First-principles data

crystal & space group & functional & formation energy [eV atom⁻¹] \\
\hline
WNiSi2 & Cm & r2SCAN meta-GGA & -0.1 \\